When RbAs (space group P212121) is calculated with r2SCAN+rVV10, the ΔEf is -0.58 eV per atom.
When monoclinic AgCuF3 (space group C2/c, no. 15) is calculated with r2SCAN+U, the ΔEf is -1.61 eV per atom.
We ran r²SCAN on orthorhombic Sc3Cu (space group Cmcm, no. 63) and found that its ΔEf is -0.10 eV per atom.
We ran r2SCAN+U on SrPuO3 (space group Pnma) and found that its ΔEf is -3.38 eV per atom.
When BaSrMgNbO6 (space group F-43m) is calculated with r²SCAN, the ΔEf is -2.93 eV per atom.
When monoclinic NiCuSn2 (space group P21/m, no. 11) is calculated with r²SCAN, the ΔEf is -0.01 eV per atom.
We ran r2SCAN+rVV10 on FeRuS2 (space group P-4m2) and found that its ΔEf is -0.36 eV per atom.
When Cd4Al6O12Se (space group I-43m) is calculated with r²SCAN, the ΔEf is -2.56 eV per atom.